DFT results

amorphous SiO2 with 4.1 OH per nm², carrying the product of O-H* + Mo(cht)(CO)3 → O-Mo(CO)3(cht·H)*, reaction Mo(CO)3(cht·H)* + H2 → MoH(CO)3* + cht·H2, cell footprint 1.45 nm²; HSE06-D3(BJ)//r2SCAN+rVV10 (remark: not checked against measurements; one patch of a glass that a learned potential made; the slab has a lower form); ΔE‡ (from the adsorbed state): 1.14 eV; apparent barrier (transition state vs. separated reactants): 0.97 eV; reaction energy from the separated reactants to the adsorbed products: -0.02 eV; ΔE_rxn (separated reactants → separated products): 1.15 eV; reaction energy including product desorption, relative to the separated reactants, with the surface annealed: 0.80 eV; energy of desorption of the volatile product: 1.17 eV
W(110) (clean surface), reaction Mo(C6H6)2 → C12H11Mo* + H* (by C-H scission) at a full inhibitor layer of butanethiol (bound by BuSH → C4H9* + S* + ½ H2; 2.7 per nm²), less one molecule per cell,, cell footprint 1.48 nm²; r2SCAN+rVV10 (remark: not checked against measurements; a higher saddle may lie on the way; a spectator ligand has slipped on or left its metal; an unconfirmed saddle; the inhibitors move aside, over an unknown barrier); ΔE‡ (from the adsorbed state): 0.53 eV
Si(100)-(2×1) slab fully H-capped at the dimers, one H per dimer atom, etch step (*Si)2(*SiH)SiH + HCl(g) → (*Si)2SiHCl + *SiH2 (HCl breaking the Si-Si dimer bond), simulation cell with a 1.18 nm² cross-section parallel to the surface; HSE06-D3(BJ)//r2SCAN+rVV10 (remark: r2SCAN+rVV10 missed its lab check on barriers); ΔE‡ relative to the adsorbed state: 1.42 eV; energy of the transition state relative to the isolated reactants: 1.26 eV; activation energy of the reverse reaction: 2.19 eV; overall activation energy, taken as the largest climb from any state to a later one: 1.42 eV
Si0.5Ge0.5(100)-(2×1), with one H on each dimer atom, reaction Ge-H* + HfCl4 → Ge-HfCl3* + HCl, 1.22 nm² cell; optB88-vdW//r2SCAN+rVV10 (remark: r2SCAN+rVV10 missed its lab check on barriers; one random arrangement of the alloy); ΔE‡ (from the adsorbed state): 1.43 eV; apparent barrier (transition state vs. separated reactants): 0.83 eV